- monoclinic Cu2SiS3: r2SCAN meta-GGA powder d 22.5 pm/V, largest d with pump and harmonic polarised alike 35.4 pm/V, Miller ratio 0.069 pm/V
- Mg2GaSbN4 (space group Pmn21): r2SCAN meta-GGA powder d 1.32 pm/V, largest d with pump and harmonic polarised alike 2.35 pm/V, Miller ratio 0.019 pm/V
- Ca4BiAsO (space group I4mm): r2SCAN meta-GGA powder d 4.18 pm/V, largest d with pump and harmonic polarised alike 7.33 pm/V, Miller ratio 0.014 pm/V
- cubic NaClO3: r2SCAN meta-GGA powder d 0.26 pm/V, largest d with pump and harmonic polarised alike 0.36 pm/V, refractive index 1.525, Miller ratio 0.114 pm/V [measured: refractive index 1.513 (at 656.3 nm, 298 K)]
- CaAlSiH (space group P3m1): r2SCAN meta-GGA powder d 142 pm/V, largest d with pump and harmonic polarised alike 281 pm/V, Miller ratio 0.103 pm/V
- Ca2SnGeN4 (space group Pmn21): r2SCAN meta-GGA powder d 1.45 pm/V, largest d with pump and harmonic polarised alike 2.46 pm/V, Miller ratio 0.016 pm/V
- CaPtTeO6 (space group P312): r2SCAN meta-GGA powder d 1.43 pm/V, largest d with pump and harmonic polarised alike 2.07 pm/V, Miller ratio 0.042 pm/V
- K6MgO4 (space group P63mc): r2SCAN meta-GGA powder d 1.01 pm/V, largest d with pump and harmonic polarised alike 2.29 pm/V, Miller ratio 0.141 pm/V
- Tl4GeS4 (space group Cc): r2SCAN meta-GGA powder d 12.8 pm/V, largest d with pump and harmonic polarised alike 25.0 pm/V, Miller ratio 0.043 pm/V
- AgAlGeS4 (space group I-4): r2SCAN meta-GGA powder d 13.0 pm/V, largest d with pump and harmonic polarised alike 17.8 pm/V, Miller ratio 0.166 pm/V
- Ca2Ga2SiO6(OH)2 (space group I-42m): r2SCAN meta-GGA powder d 0.68 pm/V, largest d with pump and harmonic polarised alike 0.92 pm/V, Miller ratio 0.102 pm/V
- Zn2SiS4 (space group I-42m): r2SCAN meta-GGA powder d 9.82 pm/V, largest d with pump and harmonic polarised alike 13.4 pm/V, Miller ratio 0.140 pm/V
- Ba3ZnB5O10(PO4) (space group Pmn21): r2SCAN meta-GGA powder d 0.69 pm/V, largest d with pump and harmonic polarised alike 1.11 pm/V, Miller ratio 0.105 pm/V
- La3Zn3Ge2SbO14 (space group P321): r2SCAN meta-GGA powder d 1.85 pm/V, largest d with pump and harmonic polarised alike 2.69 pm/V, Miller ratio 0.091 pm/V
- La6Al2GeS14 (space group P3): r2SCAN meta-GGA powder d 3.02 pm/V, largest d with pump and harmonic polarised alike 4.33 pm/V, Miller ratio 0.021 pm/V
- Y3Au3Sb4 (space group I-43d): r2SCAN meta-GGA powder d 123 pm/V, largest d with pump and harmonic polarised alike 168 pm/V, refractive index 4.757, Miller ratio 0.012 pm/V
- Rb6HgSe4 (space group P63mc): r2SCAN meta-GGA powder d 2.16 pm/V, largest d with pump and harmonic polarised alike 5.30 pm/V, Miller ratio 0.090 pm/V
- Cs2S2O6 (space group P63mc): r2SCAN meta-GGA powder d 0.20 pm/V, largest d with pump and harmonic polarised alike 0.23 pm/V, Miller ratio 0.082 pm/V
- Be2Sn2AsP3 (space group C2): r2SCAN meta-GGA powder d 28.2 pm/V, largest d with pump and harmonic polarised alike 42.7 pm/V, Miller ratio 0.036 pm/V
- Cd8Te7Se (space group F-43m): r2SCAN meta-GGA powder d 55.3 pm/V, largest d with pump and harmonic polarised alike 75.5 pm/V, refractive index 2.725, Miller ratio 0.209 pm/V
- Ca2MgCrN4 (space group Pmn21): r2SCAN meta-GGA powder d 4.82 pm/V, largest d with pump and harmonic polarised alike 10.3 pm/V, Miller ratio 0.055 pm/V
- Zn2WMoN4 (space group P-6m2): r2SCAN meta-GGA powder d 4.66 pm/V, largest d with pump and harmonic polarised alike 6.75 pm/V, Miller ratio 0.003 pm/V
- Y2VO4(PO4) (space group I-4m2): r2SCAN meta-GGA powder d 0.96 pm/V, largest d with pump and harmonic polarised alike 1.31 pm/V, Miller ratio 0.058 pm/V
- TiNb(PO4)3 (space group R3c): r2SCAN meta-GGA powder d 0.34 pm/V, largest d with pump and harmonic polarised alike 0.75 pm/V, Miller ratio 0.021 pm/V
- Te2SO4F6 (space group P212121): r2SCAN meta-GGA powder d 0.79 pm/V, largest d with pump and harmonic polarised alike 1.08 pm/V, Miller ratio 0.171 pm/V
- 10H-ZnS: r2SCAN meta-GGA powder d 6.08 pm/V, largest d with pump and harmonic polarised alike 11.5 pm/V, Miller ratio 0.070 pm/V
- GeRuS (space group Pmn21): r2SCAN meta-GGA powder d 171 pm/V, largest d with pump and harmonic polarised alike 355 pm/V, Miller ratio 0.033 pm/V
- MoO3 (space group Pc): r2SCAN meta-GGA powder d 33.2 pm/V, largest d with pump and harmonic polarised alike 54.1 pm/V, Miller ratio 0.359 pm/V
- La2O2(O2) (space group Amm2): r2SCAN meta-GGA powder d 2.31 pm/V, largest d with pump and harmonic polarised alike 3.42 pm/V, Miller ratio 0.078 pm/V
- Y2Ag2Te3S (space group Cm): r2SCAN meta-GGA powder d 50.8 pm/V, largest d with pump and harmonic polarised alike 75.2 pm/V, Miller ratio 0.085 pm/V
- W7MoSe16 (space group P-6m2): r2SCAN meta-GGA powder d 1.63 pm/V, largest d with pump and harmonic polarised alike 2.37 pm/V, Miller ratio 0.001 pm/V
- Ca3P4 (space group Fdd2): r2SCAN meta-GGA powder d 20.8 pm/V, largest d with pump and harmonic polarised alike 34.8 pm/V, Miller ratio 0.033 pm/V